Y3Hg4Al2 [C2/m, No. 12] was studied in PBEsol, where its average DOS within approximately ±0.2 eV of the Fermi level equals 0.576 states/eV per atom. TiNi2Al [Fm-3m] (-1.6% biaxial strain in the (001) plane) was studied in r2SCAN, where its average DOS within approximately ±0.2 eV of the Fermi level equals 0.805 states/eV per atom, its average Fermi velocity equals 3.044 10⁵ m/s, its ΔE vs. the undeformed cell equals 4.248 meV atom⁻¹ and its average in-plane normal stress (+ tensile, − compressive) equals -2.994 GPa. simple cubic elemental bismuth was studied in WC, where its average DOS within approximately ±0.2 eV of the Fermi level equals 0.552 states/eV per atom and its average Fermi velocity equals 16.87 10⁵ m/s. Within HSE06, Sc3Pt4Zn2 [C2/m, No. 12] is found to have an average DOS within approximately ±0.2 eV of the Fermi level of 0.333 states/eV per atom. Within PBEsol, Ba2AuAg3Ge4 [P-4m2, No. 115] (same cell size and shape as Ba2AuAg3Sn4) is found to have an average DOS within approximately ±0.2 eV of the Fermi level of 0.547 states/eV per atom. CuClI [P-1, No. 2] (ε_[100] = +0.75%, uniaxial) was studied in OFR2, where its average DOS within approximately ±0.2 eV of the Fermi level equals 0.590 states/eV per atom. Within MS2, SnGe [P6_3mc, No. 186] is found to have an average DOS within approximately ±0.2 eV of the Fermi level of 0.024 states/eV per atom. MgYPd [P6_3/mmc, No. 194] was studied in HSE06, where its average DOS within approximately ±0.2 eV of the Fermi level equals 0.528 states/eV per atom. Within PBEsol+SOC, MnFe [Pm-3m, No. 221] is found to have an average DOS within approximately ±0.2 eV of the Fermi level of 1.151 states/eV per atom, a largest on-site spin moment of 1.625 μ_B, a maximum absolute local orbital moment of 0.033 μ_B and an energy per atom referenced to the CuPt-type structure of 60.71 meV atom⁻¹. Within HSE06, Al5PtNi2 [I4/mmm] (on the lattice of Fe5PtNi2) is found to have an average DOS within approximately ±0.2 eV of the Fermi level of 0.145 states/eV per atom. Within LDA, MnIr2Sn [Fm-3m] is found to have an average DOS within approximately ±0.2 eV of the Fermi level of 0.666 states/eV per atom, an average Fermi velocity of 3.031 10⁵ m/s, a spin polarisation near the Fermi level of -12.03 % and a largest on-site spin moment of 3.573 μ_B. CoPb8 [P-62m, No. 189] (same cell size and shape as CoIn8) was studied in PBEsol, where its average DOS within approximately ±0.2 eV of the Fermi level equals 0.522 states/eV per atom. HfTiZr4Ga4 [P4/m] was studied in PBEsol, where its average DOS within approximately ±0.2 eV of the Fermi level equals 1.093 states/eV per atom, its spin polarisation near the Fermi level equals 0.44 % and its largest on-site spin moment equals 0.594 μ_B. Within PBEsol, Ba2IrCuAl4 [Amm2] (+2.4% biaxial strain in the (100) plane) is found to have an average DOS within approximately ±0.2 eV of the Fermi level of 0.604 states/eV per atom, a ΔE vs. the undeformed cell of 8.044 meV atom⁻¹ and an average in-plane normal stress (+ tensile, − compressive) of 2.334 GPa. Within PBEsol, Mo2VSi2 [P4/mbm] (+1.2% biaxial strain in the (001) plane) is found to have an average DOS within approximately ±0.2 eV of the Fermi level of 0.851 states/eV per atom, a ΔE vs. the undeformed cell of 3.753 meV atom⁻¹ and an average in-plane normal stress (+ tensile, − compressive) of 3.720 GPa. Within WC, GeTa4C4Sn [I-4] is found to have an average DOS within approximately ±0.2 eV of the Fermi level of 0.569 states/eV per atom. Within LDA (VWN), MgSnSe2 [P4/mmm] (on the lattice of MgPbSe2) is found to have an average DOS within approximately ±0.2 eV of the Fermi level of 0.091 states/eV per atom. Ga3AlPSb3 [R3m, No. 160] ((0001) biaxial strain, ε = +1%) was studied in MN12-SX, where its average DOS within approximately ±0.2 eV of the Fermi level equals 0.026 states/eV per atom. Within r2SCAN, ScPdSn2 [P4/nmm] (on the lattice of GdPdSn2) is found to have an average DOS within approximately ±0.2 eV of the Fermi level of 0.557 states/eV per atom. Pt2Cu3Ga2 [R3m] was studied in WC, where its average DOS within approximately ±0.2 eV of the Fermi level equals 0.401 states/eV per atom. Within r2SCAN, ZrPd5Ga [P4/mmm, No. 123] (ε_[001] = +1%, uniaxial) is found to have an average DOS within approximately ±0.2 eV of the Fermi level of 0.165 states/eV per atom, a ΔE vs. the undeformed cell of 0.589 meV atom⁻¹ and a σ (uniaxial, tension positive) of 1.065 GPa. Within vdW-DF, FeCo2Ge [P4/mmm, No. 123] is found to have an average DOS within approximately ±0.2 eV of the Fermi level of 0.790 states/eV per atom, an average Fermi velocity of 2.549 10⁵ m/s, a spin polarisation near the Fermi level of -54.59 % and a largest on-site spin moment of 2.674 μ_B. HfTiAg [I4mm, No. 107] was studied in r2SCAN, where its average DOS within approximately ±0.2 eV of the Fermi level equals 0.424 states/eV per atom, its average Fermi velocity equals 4.368 10⁵ m/s, its GH equals 54.71 GPa, its Young's modulus (Voigt–Reuss–Hill average) equals 142.8 GPa, its elastic stiffness constant C11 equals 199.6 GPa and its elastic stiffness constant C12 equals 63.27 GPa. Ba2CoAu [R3m, No. 160] (same cell size and shape as Ba2IrAu) was studied in LDA, where its average DOS within approximately ±0.2 eV of the Fermi level equals 1.558 states/eV per atom, its spin polarisation near the Fermi level equals -50.08 % and its largest on-site spin moment equals 1.273 μ_B. Within AM05, B2 CuZr is found to have an average DOS within approximately ±0.2 eV of the Fermi level of 1.363 states/eV per atom and an average Fermi velocity of 3.043 10⁵ m/s. Mo4Cu3Ni3 [P3m1, No. 156] was studied in optPBE-vdW, where its average DOS within approximately ±0.2 eV of the Fermi level equals 0.852 states/eV per atom. BaBi2 [Fd-3m, No. 227] was studied in HSE06, where its average DOS within approximately ±0.2 eV of the Fermi level equals 0.442 states/eV per atom. SbS2H [R3m, No. 160] was studied in optB88-vdW, where its average DOS within approximately ±0.2 eV of the Fermi level equals 0.642 states/eV per atom and its average Fermi velocity equals 4.464 10⁵ m/s. Within HSE06, LiEuBi [P6_3/mmc, No. 194] is found to have an average DOS within approximately ±0.2 eV of the Fermi level of 0.040 states/eV per atom, a spin polarisation near the Fermi level of 85.66 % and a largest on-site spin moment of 6.729 μ_B. NbMoAl6 [P4/mmm, No. 123] was studied in HSEsol, where its average DOS within approximately ±0.2 eV of the Fermi level equals 0.316 states/eV per atom. CuCdGe2As4 [I-4, No. 82] was studied in LDA, where its average DOS within approximately ±0.2 eV of the Fermi level equals 0.461 states/eV per atom. Within HSE06, TlGa2 [I4/mmm, No. 139] (remark: doubtful: it relaxed to a cell whose proportions differ from the given one's by over 8%) is found to have an average DOS within approximately ±0.2 eV of the Fermi level of 0.434 states/eV per atom, an average Fermi velocity of 10.53 10⁵ m/s, an elastic stiffness constant C11 of 30.54 GPa, an elastic stiffness constant C12 of 45.80 GPa, an elastic stiffness constant C13 of 40.80 GPa and an elastic stiffness constant C33 of 39.18 GPa.